Computed values

Compound  Symmetry  Case  Method  Volume [Å³ per atom]
AsRuO₃  No. 160  +0.8% isotropic strain within the (0001) plane  PET-MAD-S 1.6 (machine-learned potential)  13.4